DFT results

HSE06@PBE predicts that a sheet of InS (on the lattice of InSe) has a computed band gap of 1.65 eV.
PBE gives BiSbCr2O6 [R3] a computed band gap of 0.22 eV.
PBEsol gives TiHfCN [R3m] (+1.5% shear strain between [1-100] and [0001]) a computed band gap of 0.00 eV.
HSE06@PBE predicts that cubic CsCl [Pm-3m] (-4.5% biaxial strain in the (110) plane, other dimensions held) has a computed band gap of 6.24 eV. Experiment gives unstrained CsCl (Pm-3m) a band gap of 8.3 eV.